We ran PBEsol on SrPdNi intermetallic in Imma, no. 74 and found that its θ_D from elastic constants is 278.6 K. When the strontium titanium fluoride SrTiF₅ in C2/c, no. 15 is calculated with SevenNet-0+D3(BJ) (machine-learned potential), the θ_D from elastic constants is 318.4 K. When the gallium sulfide Ga₂S₃ in Imm2, no. 44 is calculated with PBEsol, the θ_D from elastic constants is 303.6 K. We ran PBEsol on the strontium calcium arsenide SrCa₂As₂ in P3̄m1, no. 164 and found that its θ_D from elastic constants is 264.3 K. We ran r2SCAN on Ta₂CrMn₂Co intermetallic in C2/m, no. 12 and found that its θ_D from elastic constants is 414.5 K. When MgP2O6 in P-31m is calculated with PBEsol, the θ_D from elastic constants is 869.1 K. When AuBi3O6 in P2/m is calculated with PBEsol, the θ_D from elastic constants is 228.8 K. We ran PBEsol on ordered AgIn₀.₅Al₀.₅Te₂ in I4̄, no. 82 and found that its θ_D from elastic constants is 176.5 K.